We ran r²SCAN on the (001) surface of Au2InGa (P21/m) (ending in half a plane of Ga over Au and, on the other side, ending in half a plane of Ga over In) and found that its surface energy γ̄ (mean of top and bottom surfaces) is 0.79 J m-2 and its mean surface stress (f<sub>xx</sub> + f<sub>yy</sub>)/2 (tension positive) is 0.8 N/m.
We ran r²SCAN on the (111) surface of B2 YCd (Pm-3m) (ending in Y over Cd and, on the other side, ending in Cd over Y) and found that its surface energy γ̄ (mean of top and bottom surfaces) is 1.22 J m-2 and its mean surface stress (f<sub>xx</sub> + f<sub>yy</sub>)/2 (tension positive) is 0.8 N/m.
When the (100) surface of MgCdSe2 (P-4m2) (ending in MgSe over CdSe and, on the other side, ending in CdSe over MgSe) is calculated with r2SCAN+rVV10, the surface energy γ̄ (mean of top and bottom surfaces) is 0.56 J m-2, the energy of filled surface states above the top of the valence band is 0.13 eV and the mean surface stress (f<sub>xx</sub> + f<sub>yy</sub>)/2 (tension positive) is 0.2 N/m.
When a (0001)-oriented surface of Ba<sub>2</sub>NiRh (No. 160) (Ba-terminated, with NiRh beneath) is calculated with r2SCAN+rVV10, the surface energy γ̄ (mean of top and bottom surfaces) is 0.29 J m-2, the cleavage energy E<sub>cl</sub> is 35.8 meV Å⁻² and the mean surface stress (f<sub>xx</sub> + f<sub>yy</sub>)/2 (tension positive) is -0.2 N/m.
We ran r²SCAN on the (101) surface of MoP (I41md) (ending in P over Mo) and found that its surface energy γ̄ (mean of top and bottom surfaces) is 2.30 J m-2 and its mean surface stress (f<sub>xx</sub> + f<sub>yy</sub>)/2 (tension positive) is 2.4 N/m.
When a (010)-oriented surface of KLYF (KLiYF<sub>5</sub>) (No. 14) (F-terminated, with Li beneath and, on the other side, F-terminated, with K, F, F and F beneath) is calculated with r²SCAN, the surface energy γ̄ (mean of top and bottom surfaces) is 0.52 J m-2, the energy of filled surface states above the top of the valence band is 0.63 eV and the mean surface stress (f<sub>xx</sub> + f<sub>yy</sub>)/2 (tension positive) is 0.2 N/m.
We ran r²SCAN on a (110)-oriented surface of GdNi<sub>4</sub>P<sub>2</sub> (No. 136) (Gd<sub>2</sub>P<sub>2</sub>-terminated, with 2 Ni beneath and, on the other side, terminated by 2 Ni, with 2 Ni and P beneath) and found that its surface energy γ̄ (mean of top and bottom surfaces) is 1.79 J m-2 and its mean surface stress (f<sub>xx</sub> + f<sub>yy</sub>)/2 (tension positive) is 1.6 N/m.
We ran r²SCAN on a (11-20)-oriented surface of Zr<sub>6</sub>CoAs<sub>2</sub> (No. 189) (Zr-terminated, with 2 Zr beneath and, on the other side, terminated by 2 Zr, with CoAs<sub>2</sub> beneath) and found that its surface energy γ̄ (mean of top and bottom surfaces) is 1.65 J m-2 and its mean surface stress (f<sub>xx</sub> + f<sub>yy</sub>)/2 (tension positive) is 1.6 N/m.
We ran r2SCAN+rVV10 on a (20-1)-oriented surface of Si<sub>2</sub>TeSe<sub>3</sub> (No. 8) (Se-terminated, with Te beneath and, on the other side, Se-terminated, with Se and 2 Si beneath) and found that its surface energy γ̄ (mean of top and bottom surfaces) is 0.12 J m-2 and its mean surface stress (f<sub>xx</sub> + f<sub>yy</sub>)/2 (tension positive) is -0.1 N/m.
We ran r²SCAN on a (10-10)-oriented surface of zinc sulfide (ZnS) (No. 156) (Zn<sub>3</sub>S<sub>3</sub>-terminated, with Zn<sub>3</sub>S<sub>3</sub> beneath and, on the other side, Zn<sub>2</sub>S<sub>2</sub>-terminated, with Zn<sub>3</sub>S<sub>3</sub> beneath) and found that its surface energy γ̄ (mean of top and bottom surfaces) is 0.83 J m-2, its energy of filled surface states above the top of the valence band is 2.32 eV, its surface LUMO depth below the bulk conduction band minimum is 0.28 eV and its mean surface stress (f<sub>xx</sub> + f<sub>yy</sub>)/2 (tension positive) is -0.1 N/m.
When a (311)-oriented surface of Sr<sub>2</sub>MnZrO<sub>6</sub> (No. 225) (terminated by SrO (out of SrO<sub>3</sub>), with Mn beneath and, on the other side, terminated by 2 O (out of SrO<sub>3</sub>), with Zr beneath) is calculated with r2SCAN+U, the surface energy γ̄ (mean of top and bottom surfaces) is 1.71 J m-2, the energy of filled surface states above the top of the valence band is 0.56 eV, the surface LUMO depth below the bulk conduction band minimum is 0.47 eV and the mean surface stress (f<sub>xx</sub> + f<sub>yy</sub>)/2 (tension positive) is -0.1 N/m.
We ran r²SCAN on a (010)-oriented surface of Mo<sub>2</sub>Ir<sub>3</sub>B<sub>5</sub> (No. 44) (Ir-terminated, with Mo beneath and, on the other side, IrB-terminated, with Ir beneath) and found that its surface energy γ̄ (mean of top and bottom surfaces) is 2.90 J m-2 and its mean surface stress (f<sub>xx</sub> + f<sub>yy</sub>)/2 (tension positive) is 0.7 N/m.
We ran r²SCAN on a (110)-oriented surface of A-site-ordered perovskite SrCu<sub>3</sub>Fe<sub>4</sub>O<sub>12</sub> (terminated by 2 O, with O beneath and, on the other side, terminated by 2 O, with Cu<sub>2</sub>Fe<sub>2</sub>O<sub>2</sub> beneath) and found that its surface energy γ̄ (mean of top and bottom surfaces) is 0.98 J m-2 and its mean surface stress (f<sub>xx</sub> + f<sub>yy</sub>)/2 (tension positive) is 2.0 N/m.
We ran r²SCAN on a (0001)-oriented surface of LaAg<sub>3</sub>Al<sub>2</sub> (No. 191) (terminated by 3 Ag, with LaAl<sub>2</sub> beneath and, on the other side, LaAl<sub>2</sub>-terminated, with 3 Ag beneath) and found that its surface energy γ̄ (mean of top and bottom surfaces) is 1.14 J m-2 and its mean surface stress (f<sub>xx</sub> + f<sub>yy</sub>)/2 (tension positive) is 1.4 N/m.
We ran r²SCAN on a (001)-oriented surface of Fe<sub>3</sub>Co<sub>4</sub>Ge (No. 123) (FeGe-terminated, with 2 Co beneath and, on the other side, terminated by 2 Co, with 2 Fe beneath) and found that its surface energy γ̄ (mean of top and bottom surfaces) is 2.38 J m-2 and its mean surface stress (f<sub>xx</sub> + f<sub>yy</sub>)/2 (tension positive) is 3.2 N/m.
When a (10-10)-oriented surface of Y<sub>2</sub>Ni<sub>12</sub>As<sub>7</sub> (No. 174) (NiAs-terminated, with Ni beneath and, on the other side, Ni-terminated, with As beneath) is calculated with r²SCAN, the surface energy γ̄ (mean of top and bottom surfaces) is 1.06 J m-2 and the mean surface stress (f<sub>xx</sub> + f<sub>yy</sub>)/2 (tension positive) is 0.6 N/m.
When the (001) surface of Zn3WN4 (Pmn21) (ending in 3 N over Zn3W and, on the other side, ending in N over Zn3W) is calculated with r²SCAN, the surface energy γ̄ (mean of top and bottom surfaces) is 1.48 J m-2, the energy of filled surface states above the top of the valence band is 0.73 eV, the surface LUMO depth below the bulk conduction band minimum is 0.79 eV and the mean surface stress (f<sub>xx</sub> + f<sub>yy</sub>)/2 (tension positive) is -1.8 N/m.
We ran r²SCAN on a (001)-oriented surface of La<sub>5</sub>Gd<sub>3</sub>O<sub>12</sub> (No. 1) (La<sub>3</sub>GdO<sub>6</sub>-terminated, with LaO<sub>2</sub> and La<sub>2</sub>O beneath and, on the other side, LaO<sub>2</sub>-terminated, with O and 2 La beneath) and found that its surface energy γ̄ (mean of top and bottom surfaces) is 0.96 J m-2, its energy of filled surface states above the top of the valence band is 0.27 eV, its surface LUMO depth below the bulk conduction band minimum is 0.66 eV and its mean surface stress (f<sub>xx</sub> + f<sub>yy</sub>)/2 (tension positive) is 0.4 N/m.
When a (001)-oriented surface of BaPd<sub>2</sub>Sb<sub>2</sub> (No. 129) (terminated by half a plane of Ba, with Sb beneath and, on the other side, terminated by half a plane of Ba, with Pd beneath) is calculated with r²SCAN, the surface energy γ̄ (mean of top and bottom surfaces) is 0.89 J m-2 and the mean surface stress (f<sub>xx</sub> + f<sub>yy</sub>)/2 (tension positive) is -0.4 N/m.
When a (0001)-oriented surface of Mg<sub>15</sub>Si (No. 187) (terminated by 4 Mg, with Mg beneath and, on the other side, Mg-terminated, with 3 Mg beneath) is calculated with r²SCAN, the surface energy γ̄ (mean of top and bottom surfaces) is 0.57 J m-2 and the mean surface stress (f<sub>xx</sub> + f<sub>yy</sub>)/2 (tension positive) is 1.0 N/m.
When a (001)-oriented surface of Hf<sub>5</sub>Si<sub>4</sub> (No. 92) (terminated by half a plane of Hf, with Hf and Si beneath) is calculated with r²SCAN, the surface energy γ̄ (mean of top and bottom surfaces) is 2.18 J m-2 and the mean surface stress (f<sub>xx</sub> + f<sub>yy</sub>)/2 (tension positive) is 1.7 N/m.
When the (001) surface of Ba2Pd4In3Sn (P-4m2) (ending in Pd over InSn and, on the other side, ending in Ba over In) is calculated with r²SCAN, the surface energy γ̄ (mean of top and bottom surfaces) is 0.86 J m-2 and the mean surface stress (f<sub>xx</sub> + f<sub>yy</sub>)/2 (tension positive) is -0.6 N/m.
We ran r²SCAN on a (100)-oriented surface of V<sub>3</sub>Cr<sub>2</sub>Ga (No. 123) (terminated by 3 V, with Cr<sub>2</sub>Ga beneath and, on the other side, Cr<sub>2</sub>Ga-terminated, with 3 V beneath) and found that its surface energy γ̄ (mean of top and bottom surfaces) is 2.33 J m-2 and its mean surface stress (f<sub>xx</sub> + f<sub>yy</sub>)/2 (tension positive) is 1.0 N/m.
We ran r²SCAN on a (100)-oriented surface of V<sub>6</sub>MnGa (No. 200) (V<sub>2</sub>Ga-terminated, with V beneath and, on the other side, V-terminated, with V<sub>2</sub>Mn beneath) and found that its surface energy γ̄ (mean of top and bottom surfaces) is 2.51 J m-2 and its mean surface stress (f<sub>xx</sub> + f<sub>yy</sub>)/2 (tension positive) is 1.2 N/m.